Computed values

| Compound | Symmetry | System | Theory | Remark | Result | experiment |
|---|---|---|---|---|---|---|
| LaKSSe | No. 160 | - | HSE06 | - | volume 30.8 Å³/atom | - |
| Hf4O2N3 | No. 8 | - | r2SCAN | - | formation energy from the elements -2.43 eV atom⁻¹ | - |
| Heusler GaCo2Hf | - | - | HSE03 | - | mean density of states in a window of roughly ±0.4 eV centred on E_F 0.659 states/eV per atom; near-E_F spin polarization -31.18 %; largest on-site spin moment 1.330 Bohr magnetons | - |
| SrRu2Ge2 | Fddd | (010) surface, 7.8 Å film | PET-MAD-S 1.6 (machine-learned potential) | - | surface energy σ 1.64 J/m² | - |
| InPd2Th2 | No. 127 | Mg substituting for In (MgIn), site fraction 1/6 | PET-OMat-S (machine-learned potential) | - | ΔE_sub 0.46 eV | - |
| β-PbO | Pbcm | Pd substituting for Pb, 1 in 16 | r2SCAN+rVV10 | - | computed maximum bandgap in the neighbourhood of the Fermi energy 1.712 eV; computed occupied-unoccupied gap 1.712 eV | undoped PbO (massicot, Pbcm): band gap 2.8 eV |
| MoV8(100) surface | No. 139 | slab thickness = 17.9 Å | LDA | - | mean density of states in a window of roughly ±0.2 eV centred on E_F 1.357 states/eV per atom | - |
| In2Al5As7 | Cm | neutral In-on-As antisite (site 7 of 7), 42-atom cell, from the pure elements | PBEsol | doubtful | formation energy E_f 3.17 eV | - |
| AlAu4Ba2Ge3 | No. 115 | neutral Ge on the Au site (GeAu) (site 3 of 3), 30-atom cell, μ_i = μ_i(pure element) | PET-OMAD-S (machine-learned potential) | - | formation energy E_f 0.33 eV | - |
| NbSi7N8O4 | No. 1 | distant dopant pair | AM05 | - | computed maximum bandgap in the neighbourhood of the Fermi energy 2.406 eV; computed occupied-unoccupied gap 0.182 eV | - |
| Pb2Ti4O9F2 | C2/m | - | SevenNet-0 (machine-learned potential) | - | formation energy from the elements -2.75 eV atom⁻¹ | - |
| SnNiSc(110) surface | No. 216 | slab thickness = 4.3 Å | mBEEF | doubtful: it includes the strain energy of another functional's geometry | surface energy σ 1.38 J/m² | - |
| Pt2IrY3Mg3 | No. 157 | neutral Pt-site vacancy (VPt), 27 atoms/cell | r2SCAN | - | mean density of states in a window of roughly ±0.4 eV centred on E_F 0.663 states/eV per atom | - |
| InCuPt2(100) surface | No. 139 | slab thickness = 6.0 Å | HSE12s | doubtful: the k-mesh, or the interpolation on it, may be too coarse | WF 4.74 eV | - |
| Sn2Cu(111) surface | No. 225 | slab thickness = 18.5 Å | HSE06 | - | WF 4.25 eV | - |
| Ti2ZnSn | I4/mmm | Zr substituting for Ti, 1 in 18 | HSE06 | - | mean density of states in a window of roughly ±0.4 eV centred on E_F 0.501 states/eV per atom | - |
| NbRhPtCu | I-4m2 | - | r2SCAN | - | mean density of states in a window of roughly ±0.2 eV centred on E_F 0.407 states/eV per atom; Fermi velocity averaged over the Fermi surface 5.815 10⁵ m/s | - |
| CuAuRh2Sc4 | No. 166 | Pd substituting for Cu (PdCu), site fraction 1/4 | r2SCAN | - | ΔE_sub -1.23 eV | - |
| Yb9Si13Ge2 | No. 8 | intermediate defect pair | PBEsol | doubtful | mean density of states in a window of roughly ±0.4 eV centred on E_F 3.056 states/eV per atom | - |
| Zn3Hg2S2Te3(010) surface | No. 44 | slab thickness = 6.4 Å | PET-OMat-S+D3(BJ) (machine-learned potential) | - | surface energy σ 0.41 J/m² | - |
| Sr3InO | Pm-3m | - | r2SCAN | - | mean density of states in a window of roughly ±0.4 eV centred on E_F 0.627 states/eV per atom | - |
| Bi3SbSe3Te3 | Cm | neutral Sb-on-Bi antisite (site 1 of 3), 30-atom cell, from the pure elements | rVV10 | - | formation energy E_f 0.26 eV | - |
| MgBaAsH(11-20) surface | No. 156 | slab thickness = 6.8 Å | HISS | - | computed direct band gap 2.556 eV | - |
| SnHgSrBa | No. 216 | - | r2SCAN | - | lattice parameter a 8.257 angstrom | - |
| WAg | Cmme | (100) surface, 4.7 Å film | PBEsol | - | surface energy σ 1.94 J/m² | - |
| Pt7CaSb2P2 | No. 139 | neutral Sb-site vacancy (VSb), 24-atom cell, μ_i = μ_i(pure element) | HSE06 | doubtful: it includes the strain energy of another functional's geometry | formation energy E_f 2.42 eV | - |
| RbLiZnO2 | C2/m | (100) surface, 14.3 Å film | r2SCAN+D3(BJ) | - | E_vac − E_CBM 0.77 eV | - |
| Bi3Y4La4Sb | No. 107 | - | r2SCAN | - | crystal density 7.082 g/cm^3; ⟨d_NN⟩ 3.334 angstrom; lattice parameter a 6.593 angstrom; unit-cell parameter c 17.91 angstrom; average distance from Bi to its 9 nearest neighbors 3.372 angstrom; average distance from Sb to its 9 nearest neighbors 3.351 angstrom | - |
| MoWS3Se | No. 164 | P substituting for S (PS) (site 2 of 3), site fraction 1/18 | r2SCAN+D3(BJ) | - | computed occupied-unoccupied gap 0.000 eV | - |
| SrIrSi | P4/nmm | - | LDA | - | mean density of states in a window of roughly ±0.2 eV centred on E_F 0.502 states/eV per atom | - |
| Al10Co4TiTa | No. 12 | - | HSE06 | doubtful: the cell and its end members may not have kept one structure | mixing enthalpy with respect to P2/m TiCo2Al5 and P2/m TaCo2Al5 0.402 meV per atom | - |
| In4Zn3CaN4 | No. 107 | - | PBEsol | doubtful | mean density of states in a window of roughly ±0.4 eV centred on E_F 0.419 states/eV per atom | - |